Compound & Symmetry & Functional & Remark & Result \\
\hline
CePt$_5$ & P6/mmm & DFT-r2SCAN & - & C$_{abs}$/V of a small sphere in water (400–700 nm) 13 μm²/μm³; C$_{abs}$/V of a small sphere in water (700–1350 nm) 3.6 μm²/μm³ \\
Sr$_2$Ag$_3$In$_4$Al & P$\bar{4}$m2 & DFT-r2SCAN & - & absolute value of eQV_zz/h at the aluminum nucleus 3.52 MHz; highest nuclear quadrupole resonance frequency of aluminum 1.06 MHz \\
Sr$_5$Si$_2$As$_6$ & Pbam & r2SCAN+rVV10 & - & electron effective mass m* 0.24 m0 \\
BaMg$_4$Zn & Pmma & DFT-r2SCAN & - & unscreened Drude plasma energy 3.65 eV; lowest principal unscreened plasma frequency 2.27 eV; lowest plasmon excitation energy 9.61 eV; plasmonic FOM (−Re ε/Im ε) at 633 nm 0.57; α$_s$ (opaque sample) 32 %; visible light transmittance of a 10 nm film 21 % \\
ZrTi$_5$Fe$_6$ & Cmmm & DFT-r2SCAN & - & formation enthalpy -0.16 eV per atom \\
Ca$_2$PdPt$_3$Si$_4$ & P$\bar{4}$m2 & DFT-r2SCAN & - & formation enthalpy -0.98 eV per atom \\
Fr$_3$NdSb$_2$O$_6$ & P$\bar{3}$m1 & DFT-HSE06 & 4f levels left out & calculated E$_g$ 3.88 eV \\
Ag6Zn & R-3m & DFT-r2SCAN & - & C$_{abs}$/V of a small sphere in water (400–700 nm) 52 μm²/μm³; C$_{abs}$/V of a small sphere in water (700–1350 nm) 0.47 μm²/μm³ \\
FeCo$_3$ & P2/m & DFT-r2SCAN & - & average Bader volume of Fe 10.8 Å³; average Bader volume of Co 11.3 Å³ \\
Sc$_3$ZnN & Cmcm & DFT-r2SCAN & - & volume per atom 16.9 Å3/atom \\
NiCu2Zn5 & I4/mmm & DFT-r2SCAN & - & reflectance at 450 nm 61 %; reflectance at 550 nm 58 %; reflectance at 633 nm 52 %; reflectance at 650 nm 53 % \\
Au$_2$AgAl & P4/mmm & DFT-r2SCAN & - & ρλ product along the least favorable axis 12.5 ×10⁻¹⁶ Ω m² \\
Gd2S3-type scandia & - & DFT-r2SCAN & - & elastic constant C$_{44}$ 68.8 GPa; elastic constant C$_{55}$ 101 GPa; elastic constant C$_{66}$ 75.0 GPa \\
CoPt$_3$ & I4/mmm & DFT-r2SCAN & - & elastic constant C$_{11}$ 326 GPa; elastic constant C$_{12}$ 206 GPa; elastic constant C$_{13}$ 196 GPa; elastic constant C$_{33}$ 341 GPa; elastic constant C$_{44}$ 115 GPa; elastic constant C$_{66}$ 122 GPa \\
CoRh2Ir & I4/mmm & DFT-r2SCAN & - & volume per atom 13.3 Å3/atom \\
CsHIF$_7$ & P$\bar{1}$ & DFT-r2SCAN & - & elastic constant C$_{44}$ 4.0 GPa; elastic constant C$_{55}$ 6.7 GPa; elastic constant C$_{66}$ 7.9 GPa; elastic constant C$_{14}$ -1.2 GPa; elastic constant C$_{15}$ 3.1 GPa; elastic constant C$_{16}$ -0.1 GPa \\